Q: What does HSE06 hybrid DFT give for a neutral Zr-on-Ta antisite (site 3 of 5) in Zr3Ta5C8 [Cm] (48-atom cell, from the pure elements) (remark: doubtful: it includes the strain energy of another functional's geometry)?
A: The formation energy is -0.61 eV.

Q: What does r2SCAN+D3(BJ) give for a neutral vacancy on the lanthanum sublattice (next to 3 N and 3 O) in monoclinic La6CN2O3 [C2/m] (36-atom supercell, referenced to the pure elements)?
A: The formation energy is 3.06 eV.

Task: estimate the DFT (PBEsol) result for a neutral vacancy on the tin sublattice in orthorhombic Al2SnO5 [Cmcm] (48-atom supercell, referenced to the pure elements).
Answer: formation energy 11.05 eV

Q: What does DFT (PBEsol) give for a neutral Ta vacancy in Hf2TaGe2 [P4/mbm] (30-atom cell, from the pure elements)?
A: The formation energy is 2.69 eV.

Q: What does MACE-MPA-0 (machine-learned potential) give for a neutral Ni-on-Al antisite (site 1 of 5) in NiAg4Al5 [Pm] (40-atom cell, from the pure elements)?
A: The formation energy is -0.23 eV.

Q: What does mBEEF give for a neutral vacancy on the carbon sublattice in trigonal Hf4Ti2CN5 [P3m1] (48-atom supercell, referenced to the pure elements) (remark: doubtful: it includes the strain energy of another functional's geometry)?
A: The formation energy is 2.23 eV.

Q: What does DFT (PBEsol) give for a neutral tin antisite on the zinc site in rhombohedral Ca4ZnSn2 [R-3m] (28-atom supercell, referenced to the pure elements)?
A: The formation energy is 0.00 eV.

Q: What does HSE06 hybrid DFT give for a neutral vacancy on the scandium sublattice in cubic YScAgIn [F-43m] (32-atom supercell, referenced to the pure elements) (remark: doubtful: it includes the strain energy of another functional's geometry)?
A: The formation energy is 1.95 eV.